{"formula": "amorphous Ga-Zn-O with Ga:Zn = 2:1", "case": "Ga atom (bonded to 4 O; 2.92 Å from the defect) at interstitial H (charge -1; as a hydroxyl; nearest metals Ga at 2.4 Å, Ga at 2.6 Å, Ga at 2.8 Å, Ga at 2.9 Å and Ga at 3.1 Å)", "xc": "DFT-r2SCAN", "remark": "such values missed their lab check; a learned potential made the glass; metals trap two of the electrons; the sign means little, as η is near 1", "quadrupole coupling C_Q of ⁷¹Ga [MHz]": 14.3, "field-gradient asymmetry η": 1}
{"formula": "amorphous In-Ga-O with In:Ga = 1:5", "case": "Ga atom (bonded to 5 O; 3.53 Å from the defect) at interstitial H (charge -1; as H on metal; nearest metals Ga at 1.5 Å, Ga at 2.2 Å, Ga at 2.6 Å, Ga at 3.2 Å and Ga at 3.3 Å)", "xc": "DFT-r2SCAN", "remark": "such values missed their lab check; a learned potential made the glass; usually not the lowest form at this charge", "quadrupole coupling C_Q of ⁷¹Ga [MHz]": -11.9, "field-gradient asymmetry η": 0.83}
{"formula": "amorphous Ga-Zn-O with Ga:Zn = 5:1", "case": "Ga atom (bonded to 5 O and 1 H; to 5 O without the defect; 1.73 Å from the defect) at interstitial H (charge -1; as H on metal; nearest metals Zn at 1.7 Å, Ga at 1.7 Å, Zn at 2.8 Å, Ga at 3.1 Å and Ga at 3.1 Å)", "xc": "LAK on r2SCAN geometries", "remark": "such values missed their lab check; a learned potential made the glass; usually not the lowest form at this charge", "quadrupole coupling C_Q of ⁷¹Ga [MHz]": -5.7}
{"formula": "amorphous mixed oxide of indium, gallium and zinc in the atomic proportions 1:2:1", "case": "Ga atom (bonded to 4 O; 3.59 Å from the defect) at an O vacancy holding two H (charge 0; as two H on metals; the missing O was bonded to 1 In, 1 Ga and 1 Zn; nearest metals Zn at 1.8 Å, Ga at 2.1 Å, In at 2.6 Å, Ga at 3.1 Å and Ga at 3.2 Å)", "xc": "DFT-r2SCAN", "remark": "such values missed their lab check; a learned potential made the glass; the sign means little, as η is near 1", "quadrupole coupling C_Q of ⁷¹Ga [MHz]": 11.2, "field-gradient asymmetry η": 0.94}
{"formula": "amorphous mixed oxide of indium, gallium and zinc in the atomic proportions 4:1:1", "case": "Ga atom (bonded to 5 O; 3.15 Å from the defect) at an O vacancy with one H 2.9 Å away (charge -1; as H on metal; the missing O was bonded to 3 In and 1 Zn; the metals nearest to the vacant site are In at 1.9 Å, In at 2.1 Å, Zn at 2.2 Å, In at 2.2 Å and In at 3.6 Å)", "xc": "LAK on r2SCAN geometries", "remark": "such values missed their lab check; a learned potential made the glass; it may ionize in a larger cell; metals trap two of the electrons, and in HSE06 such forms are almost never as stable as charge +1", "quadrupole coupling C_Q of ⁷¹Ga [MHz]": -18.1}
{"formula": "a-Ga₂O₃", "case": "Ga atom (bonded to 4 O at 1.83 to 1.88 Å), undefected host, quenched structure no. 7", "xc": "DFT-r2SCAN", "remark": "such values missed their lab check; a learned potential made the glass", "quadrupole coupling C_Q of ⁷¹Ga [MHz]": 6.9, "field-gradient asymmetry η": 0.44}
{"formula": "amorphous In-Ga-O with In:Ga = 1:2", "case": "Ga atom (bonded to 4 O; 3.30 Å from the defect) at interstitial H (charge -1; as H on metal; nearest metals Ga at 1.6 Å, In at 1.9 Å, Ga at 2.9 Å, Ga at 3.3 Å and In at 3.6 Å)", "xc": "HSE06 on r2SCAN geometries", "remark": "such values missed their lab check; a learned potential made the glass; usually not the lowest form at this charge", "quadrupole coupling C_Q of ⁷¹Ga [MHz]": -23.0}
{"formula": "a-InGaZnO₄ (cooling rate 3 K/ps)", "case": "Ga atom (bonded to 4 O at 1.80 to 1.89 Å), undefected host, quenched structure no. 6", "xc": "DFT-r2SCAN", "remark": "such values missed their lab check; a learned potential made the glass", "quadrupole coupling C_Q of ⁷¹Ga [MHz]": 21.6, "field-gradient asymmetry η": 0.53}
{"formula": "amorphous mixed oxide of indium, gallium and zinc in the atomic proportions 1:1:4", "case": "Ga atom (bonded to 4 O; 2.73 Å from the defect) at an O vacancy (charge +2; the missing O was bonded to 1 In, 1 Ga and 2 Zn; nearest metals Zn at 2.6 Å, In at 2.6 Å, Ga at 2.7 Å, Zn at 2.8 Å and Ga at 3.2 Å)", "xc": "HSE06 on r2SCAN geometries", "remark": "such values missed their lab check; a learned potential made the glass", "quadrupole coupling C_Q of ⁷¹Ga [MHz]": 18.5}
{"formula": "amorphous In-Ga-O with In:Ga = 2:1", "case": "Ga atom (neighbours O at 1.89, 1.89, 1.90 and 2.16 Å; H at 1.69 Å; nearest metal Ga at 3.09 Å; 1.69 Å from the defect) at interstitial H (charge -1; as H on metal; nearest metals Ga at 1.7 Å, In at 2.2 Å, In at 2.8 Å, Ga at 2.9 Å and Ga at 3.1 Å)", "xc": "LAK on r2SCAN geometries", "remark": "such values missed their lab check; a learned potential made the glass; the structure isn't a minimum in HSE06; usually not the lowest form at this charge", "quadrupole coupling C_Q of ⁷¹Ga [MHz]": -7.3, "field-gradient asymmetry η": 0.79}
{"formula": "amorphous Ga-Zn-O with Ga:Zn = 1:5", "case": "Ga atom (bonded to 4 O; 3.80 Å from the defect) at an O vacancy (charge 0; the missing O was bonded to 1 Ga and 3 Zn; nearest metals Ga at 1.6 Å, Zn at 1.7 Å, Zn at 2.6 Å, Zn at 2.8 Å and Ga at 3.2 Å)", "xc": "DFT-r2SCAN", "remark": "such values missed their lab check; a learned potential made the glass", "quadrupole coupling C_Q of ⁷¹Ga [MHz]": -8.6, "field-gradient asymmetry η": 0.70}
{"formula": "amorphous In-Ga-O with In:Ga = 1:1", "case": "Ga atom (with a share of the trapped electrons; neighbours O at 1.89 and 2.03 Å; H at 1.70 Å; nearest metal In at 2.64 Å; 1.53 Å from the defect) at an O vacancy holding one H (charge -1; as H on metal; the missing O was bonded to 3 In and 1 Ga; nearest metals Ga at 1.5 Å, In at 2.4 Å, In at 2.4 Å, In at 2.5 Å and Ga at 3.6 Å)", "xc": "LAK on r2SCAN geometries", "remark": "such values missed their lab check; a learned potential made the glass; it may ionize in a larger cell; metals trap two of the electrons, and in HSE06 such forms are almost never as stable as charge +1; the sign means little, as η is near 1", "quadrupole coupling C_Q of ⁷¹Ga [MHz]": -17.8, "field-gradient asymmetry η": 0.92}
{"formula": "amorphous mixed oxide of indium, gallium and zinc in the atomic proportions 1:4:1", "case": "Ga atom (bonded to 4 O at 1.82 to 1.88 Å) (the 2nd highest in coupling of 3 such), undefected host, quenched structure no. 3", "xc": "HSE06 on r2SCAN geometries", "remark": "such values missed their lab check; a learned potential made the glass", "quadrupole coupling C_Q of ⁷¹Ga [MHz]": 20.6}
{"formula": "amorphous mixed oxide of indium, gallium and zinc in the atomic proportions 2:1:2", "case": "Ga atom (with a share of the trapped electrons; neighbours O at 1.92, 1.94 and 1.97 Å; nearest metal Zn at 2.41 Å; 1.82 Å from the defect) at an O vacancy holding one H (charge -1; as H on metal; the missing O was bonded to 1 In, 1 Ga and 1 Zn; nearest metals Ga at 1.8 Å, Zn at 1.9 Å, Zn at 2.5 Å, In at 2.7 Å and Ga at 3.6 Å)", "xc": "DFT-r2SCAN", "remark": "such values missed their lab check; a learned potential made the glass; it may ionize in a larger cell; metals trap two of the electrons, and in HSE06 such forms are almost never as stable as charge +1", "quadrupole coupling C_Q of ⁷¹Ga [MHz]": -27.2, "field-gradient asymmetry η": 0.42}
{"formula": "amorphous Ga-Zn-O with Ga:Zn = 1:1", "case": "Ga atom (bonded to 4 O; 3.16 Å from the defect) at interstitial H (charge -1; as H on metal; nearest metals Zn at 1.7 Å, Zn at 1.8 Å, Ga at 3.0 Å, Ga at 3.1 Å and Ga at 3.1 Å)", "xc": "LAK on r2SCAN geometries", "remark": "such values missed their lab check; a learned potential made the glass; usually not the lowest form at this charge", "quadrupole coupling C_Q of ⁷¹Ga [MHz]": -6.9}
{"formula": "amorphous mixed oxide of indium, gallium and zinc in the atomic proportions 1:3:6", "case": "Ga atom (bonded to 4 O; 3.53 Å from the defect) at an O vacancy (charge 0; the missing O was bonded to 1 Ga and 3 Zn; nearest metals Ga at 1.6 Å, Zn at 1.6 Å, Zn at 2.1 Å, Zn at 2.4 Å and Ga at 3.4 Å)", "xc": "DFT-r2SCAN", "remark": "such values missed their lab check; a learned potential made the glass", "quadrupole coupling C_Q of ⁷¹Ga [MHz]": 15.4, "field-gradient asymmetry η": 0.60}
{"formula": "amorphous mixed oxide of indium, gallium and zinc in the atomic proportions 3:1:1", "case": "Ga atom (bonded to 4 O; 3.56 Å from the defect) at an O vacancy holding one H (charge -1; as H on metal; the missing O was bonded to 4 In; nearest metals In at 2.2 Å, In at 2.3 Å, In at 2.5 Å, In at 2.6 Å and Ga at 3.5 Å)", "xc": "HSE06 on r2SCAN geometries", "remark": "such values missed their lab check; a learned potential made the glass; it may ionize in a larger cell; metals trap two of the electrons, and in HSE06 such forms are almost never as stable as charge +1; the sign means little, as η is near 1", "quadrupole coupling C_Q of ⁷¹Ga [MHz]": 25.9}
{"formula": "amorphous mixed oxide of indium, gallium and zinc in the atomic proportions 2:3:1", "case": "Ga atom (bonded to 5 O; 3.97 Å from the defect) at an O vacancy (charge 0; the missing O was bonded to 2 In and 2 Ga; nearest metals Ga at 1.6 Å, In at 2.0 Å, In at 2.2 Å, Ga at 2.2 Å and Zn at 3.5 Å)", "xc": "HSE06 on r2SCAN geometries", "remark": "such values missed their lab check; a learned potential made the glass", "quadrupole coupling C_Q of ⁷¹Ga [MHz]": 18.3}
{"formula": "amorphous Ga-Zn oxide (Ga:Zn = 1:2)", "case": "Ga atom (bonded to 4 O; 3.80 Å from the defect) (the higher in coupling of 2 such) at an O vacancy with one H 3.9 Å away (charge -1; as H on metal; the missing O was bonded to 4 Zn; the metals nearest to the vacant site are Zn at 1.6 Å, Zn at 1.8 Å, Zn at 1.9 Å, Zn at 2.1 Å and Zn at 2.9 Å)", "xc": "DFT-r2SCAN", "remark": "such values missed their lab check; a learned potential made the glass; it may ionize in a larger cell; metals trap two of the electrons, and in HSE06 such forms are almost never as stable as charge +1", "quadrupole coupling C_Q of ⁷¹Ga [MHz]": 13.5, "field-gradient asymmetry η": 0.23}
{"formula": "amorphous In-Ga-Zn oxide (In:Ga:Zn = 2:1:1)", "case": "Ga atom (bonded to 4 O; 3.10 Å from the defect) at an O vacancy with one H 2.9 Å away (charge -1; as H on metal; the missing O was bonded to 2 In, 1 Ga and 1 Zn; the metals nearest to the vacant site are Ga at 1.6 Å, In at 1.9 Å, Zn at 2.3 Å, In at 2.3 Å and Zn at 3.0 Å)", "xc": "DFT-r2SCAN", "remark": "such values missed their lab check; a learned potential made the glass; it may ionize in a larger cell; metals trap two of the electrons, and in HSE06 such forms are almost never as stable as charge +1", "quadrupole coupling C_Q of ⁷¹Ga [MHz]": 13.4, "field-gradient asymmetry η": 0.51}